Simulation summary

At the PBE0-D3(BJ)//ωB97X-D3(BJ) level, gaseous HfI4 (name: hafnium tetraiodide) (remark: not checked against measurements; probably a little low, as the bonds to iodine come out too short) shows an EA_vert of 1.26 eV and a VDE (anion) of 1.92 eV.
According to harmonic transition-state theory on optB88-vdW//rev-vdW-DF2, the reaction TiCpCl3* + Al(CH3)2* → TiCpCl2* + Al(CH3)2Cl* on Al-terminated Al3Ti(110) (remark: the same calculation in rev-vdW-DF2 missed its lab check on barriers; a lower minimum lies just before the saddle; further bonds break past the saddle) has a log10 of the forward rate constant in s⁻¹ at 200 °C, per site at unit coverages of 11.3, a log10 of the forward rate constant in s⁻¹ at 300 °C, per site at unit coverages of 11.3 and a log10 of the forward rate constant in s⁻¹ at 400 °C, per site at unit coverages of 11.2.
At the PBEsol level, C segregant at the N-terminated Rh(111)/TiN(111) coincidence interface (one solute per 1.00 nm² of interface, lattice-matched at 16:13 surface cells with a 13.9° twist, mismatch strain of -0.4% and -0.4% taken up by TiN) (remark: the same calculation in r2SCAN missed its lab check; an idealized interface, with no sites tried inside the TiN) shows a ΔW_sep per solute atom (Rice-Wang), solute on the Rh fracture surface, negative for embrittlement of -0.59 eV.
According to ωB97M-V/C-PCM//B3LYP-D4, the aqueous oxidation of the Ga-Sb bond of Ga(OH)2(H2O)-SbH2 (a cluster model of GaSb) by H2O2 (3 further explicit waters, etchant at 1 mol/L, multistep oxidation) (remark: this method missed its lab check; B3LYP-D4 and ωB97M-V disagree, so the saddle may be misplaced; probably too high, as this functional overestimates saddles with a long O-O bond; the metal has fewer neighbors than in many solids, so may react far more easily than its film; the metal may hold too few waters; ωB97M-V's barriers on metals are below measured ones) has a maximum Gibbs energy rise from the reactants or any minimum to a later transition state at 25 °C of 118.3 kJ mol⁻¹ and a log10 of the per-bond transition state theory rate in s⁻¹ at 25 °C in 1 M etchant of -7.9.
According to r²SCAN molecular dynamics, one impact of a neutral 15 eV He atom on bare W(100) (incident along the normal, on a line that passes 1.18 Å from W at the top and 1.79 Å from W at the top, slab at 0 K, depths below the host's highest atom, negative above it) (remark: one trajectory, not a mean) has a kinetic energy carried by the projectile 13.7 fs into the trajectory of 8.25 eV, a kinetic energy carried by the projectile 17.1 fs into the trajectory of 6.29 eV, a kinetic energy carried by the projectile 27.6 fs into the trajectory of 8.72 eV, a kinetic energy carried by the projectile 36.9 fs into the trajectory of 10.30 eV, a kinetic energy carried by the projectile 42.3 fs into the trajectory of 13.28 eV and a kinetic energy carried by the projectile 49.9 fs into the trajectory of 13.60 eV.
According to PBE0-D3(BJ)//ωB97X-D3(BJ), gaseous RhCp(py) (name: (cyclopentadienyl)(pyridine)rhodium) (remark: not checked against measurements; lacks the spin-orbit correction) has a vertical electron detachment energy of the rearranged anion of 1.75 eV.
At the RPBE on r²SCAN+rVV10 geometries level, Ta adatom on a free-standing 1H-WS2 monolayer with two neighbouring V_S2 column vacancies, top and bottom S missing in each (remark: not checked against measurements; leaving the opening costs more) shows an out-of-plane migration barrier through the layer from the landing site of 2.71 eV.
According to LC-ωPBE-D3(BJ)/SMD//B3LYP-D4 with no outer waters, the aqueous conversion of [Ni(C4H4O6)(H2O)5] (octahedral, triplet, ligand bound by 1 carboxyl O, protonated at alcohol O ×2) to [Ni(C4H4O6)(H2O)4] (octahedral, triplet, ligand bound by 2 carboxyl O, protonated at alcohol O ×2) (balanced by liquid water; ligand, in any protonation state: L-tartrate) (remark: not checked against measurements) has a change in standard Gibbs free energy at 25 °C of 6.1 kJ mol⁻¹.
According to ωB97M-V//ωB97X-D3(BJ), gaseous InCl(OiPr) (name: chloro(isopropoxo)indium) (remark: not checked against measurements; the ion is at best metastable) has an adiabatic ionisation potential (AIP) of 7.46 eV.
At the a collision-limit estimate on CCSD(T)//PBE0-D3(BJ) level, the gas-phase reaction PMe2(CF3) → PMe2 + CF3 (remark: not checked against measurements) shows a log10 of the upper-bound first-order rate constant (s⁻¹) in the high-pressure limit at 200 °C of -15.6, a log10 of the upper-bound first-order rate constant (s⁻¹) in the high-pressure limit at 300 °C of -9.5 and a log10 of the upper-bound first-order rate constant (s⁻¹) in the high-pressure limit at 400 °C of -5.3.
According to rev-vdW-DF2, CHCC(ads) → CH(ads) + C2(ads) on Al3Ta(110) with Al termination (remark: not checked against measurements) has a Δ_rE for separately adsorbed species of 1.35 eV.
According to DD-PBE0 on HSE06 geometries, the point defect Co_i in monoclinic HfO2 (charge state +2, total spin 1/2, approximate point group Ci (-1)) has a net unpaired spin on all cobalt atoms combined of 1.00 electrons, a net unpaired spin on all hafnium atoms combined of 0.00 electrons and a net unpaired spin on all oxygen atoms combined of 0.00 electrons.
At the r²SCAN+rVV10 level, a free-standing (110) film of 8 cation layers cut from cubic (Fm-3m) ZrO2 (with 2 H2O taken up on each face per 36 Å² cell) (remark: not checked against measurements; the film left that phase as it relaxed, and what it became depends on the search; sensitive to the arrangement of H; the k-mesh can miss a band edge) shows a mean ionization potential (IP) of the top and bottom surfaces of 6.19 eV, a χ (mean of both faces) of 1.69 eV and a calculated band gap (counting any surface states) of 4.49 eV.
At the HSE06 on r²SCAN geometries level, an O atom (bonded to 2 In and 1 Zn; 3.52 Å from the defect) at an O vacancy holding one H (charge -1; as H on metal; the missing O was bonded to 3 In and 1 Zn; nearest metals Zn at 1.5 Å, Zn at 1.7 Å, Zn at 1.8 Å, Zn at 2.4 Å and Zn at 3.2 Å) in InGaZnO4 in the amorphous phase (remark: such values missed their lab check; a learned potential made the glass; metals trap two of the electrons, and in HSE06 such forms are almost never as stable as charge +1; includes a lasting rearrangement of the glass) shows a ¹⁷O quadrupole coupling C_Q (eQV_zz/h) of 4.94 MHz.
At the r²SCAN + SOC + a Boltzmann size-effect model level, MgIn3 in Pm-3m (orientation-averaged, single crystal, diffuse surface scattering (p = 0)) (remark: not checked against measurements; its bulk resistivity comes from a calculation that missed its lab check) shows a 295 K resistivity of a 5 nm-thick film of 17.4 μΩ-cm, a 295 K resistivity of a 10 nm-thick film of 13.0 μΩ-cm, a 295 K resistivity of a 20 nm-thick film of 10.6 μΩ-cm and a 295 K resistivity of a 50 nm-thick film of 9.12 μΩ-cm.
At the PBE0-D3(BJ) on r²SCAN+rVV10 geometries level, the reaction Si-O + HF → Si-F + H-O of one molecule with one Si-O bond in amorphous SiO2 with one OH group per six Si atoms (Si36O75H6 model) (attack on Si bonded to 4 O, cleaving one 1.62 Å bond to O that bridges 2 Si at 138°, site chosen for low product energy) (remark: barely checked against measurements; the glass is a bond-switching model; probably about 0.2 eV too low, to judge by coupled cluster on molecules) shows a transition-state energy relative to the gas-phase molecule and pristine glass of 0.92 eV and a barrier height from the molecule's lowest-energy configuration adjacent to the bond of 1.39 eV.
At the rev-vdW-DF2 level, Co/Si-terminated CoSi(100) with one Co atom 3.0 Å below the surface replaced by Ag (remark: this method missed its lab check on pure metals; the clean slab may be magnetic) shows an Ag-for-Co substitutional energy E_subst (reference states: pure solid Ag, pure ferromagnetic solid Co) of 2.56 eV.
At the HSE06 on r²SCAN geometries level, a Zn atom (bonded to 4 O; 3.45 Å from the defect) at an O vacancy (charge +2; the missing O was bonded to 2 Ga and 1 Zn; nearest metals Zn at 1.6 Å, Ga at 2.4 Å, Ga at 2.7 Å, Zn at 3.5 Å and Ga at 3.5 Å) in amorphous In-Ga-Zn oxide (In:Ga:Zn = 2:3:1) (remark: such values missed their lab check; a learned potential made the glass; the sign means little, as η is near 1) shows a ⁶⁷Zn C_Q of 22.7 MHz.
At the r²SCAN+rVV10 level, polar orthorhombic HfO2 containing Si on 3.12% of cation sites and uncompensated V_O on 3.12% of O sites (stress-free, Hf31SiO62 SQS supercell, one configuration) shows an effective coordination number of silicon of 5.4, an average bond length l_av of Si of 1.810 Å, an effective coordination number of hafnium of 6.5, an average bond length l_av of Hf of 2.126 Å, an effective coordination number of oxygen of 3.3 and an average bond length l_av of O of 2.106 Å.
At the ωB97M-V//ωB97X-D3(BJ) level, the gas-phase dissociation Cu(acac)(CO)⁻ → Cu(CO)⁻ (as loosely held pieces) + acac (acac: acetylacetonato) (remark: not checked against measurements; a ground state's spin is unsure; the ion is at best metastable) shows a dissociation energy D_0 of 3.62 eV.
At the rev-vdW-DF2 level, the reaction Rh(MeCp)(chd)(g) → Rh(s) + chd(g) + cyclo[C(CH2)CHCHCHCH](g) + 1/2 H2(g) (chd: 1,3-cyclohexadiene) (remark: this method missed its lab check, putting depositions too far uphill) shows an electronic energy of reaction of 1.31 eV, a reaction free energy at 200 °C with each gas at 1 bar of -0.01 eV, a reaction free energy at 300 °C with each gas at 1 bar of -0.25 eV and a reaction free energy at 400 °C with each gas at 1 bar of -0.49 eV.
According to LDA, La-doped layered hexagonal AlN (8.33% of cation sites, layers held flat) (pinned to the wurtzite polymorph's (0001) surface mesh, biaxial in-plane strain of -3%, cation disorder from a single Al44La4N48 SQS) (remark: not checked against measurements) has an energy difference from the wurtzite film, E − E_film(wurtzite) of 580.5 meV per formula unit.
At the PBE0-D3(BJ) level, the gas-phase reaction ZrCp2Br2 → ZrCp2Br + Br shows a r(Zr-Br), leaving ligand, reactant geometry of 2.581 Å, a Wiberg-Mayer bond order to the leaving group (total) of 0.87, a relaxed bond force constant k_relaxed for the bond that dissociates of 140 N/m, a net Bader charge on the leaving group in the reactant of -0.64 e and an electronic dissociation energy to unrelaxed fragments of 414 kJ mol⁻¹.
At the r²SCAN level, the point defect N_O in monoclinic Ga2O3 (3-fold Ga-coordinated O site, mean distance 1.91 Å, total magnetic moment 0 μB for q = +3 and 1 μB for q = +2, metastable configuration for q = +3) (remark: one charge is never the lowest (negative U); a lower electronic state was found; one charge would lose its carrier to a band) shows a ΔQ (+3/+2) of 2.84 amu^½ Å and a peak atomic displacement for the +3/+2 charge-state pair of 0.21 Å.